r2SCAN run on C on Si's site near the interface of SiO2 on the polar faces of 4H-SiC (model 3), 5.1 Å into the amorphous SiO2 from interface 1, the Si face, (0001), of 4H-SiC against SiO2, at a site bonded to 4 O (remark: one site in one model; one charge is only metastable; the same calculation in HSE06 missed its lab check) finished: ε(0/-1) − E_VBM, 4H-SiC = 2.90 eV